- Ti4AuSbN2 (P-6m2), 121Sb Mössbauer spectrum: DFT (r2SCAN) isomer shift at Sb nuclei (InSb standard) 0.06 mm/s, eQV_zz(Sb) 9.86 mm/s, Sb-site Vzz -22.5 ×10²¹ V/m², electric field gradient asymmetry η at the antimony nucleus 0.00
- lanthanum platinum antimonide (LaPtSb) (P6_3mc), Sb-121 Moessbauer spectrometry: r2SCAN+rVV10 isomer shift at Sb nuclei (InSb standard) 1.97 mm/s, eQV_zz(Sb) 4.97 mm/s, Sb-site Vzz -11.3 ×10²¹ V/m², electric field gradient asymmetry η at the antimony nucleus 0.00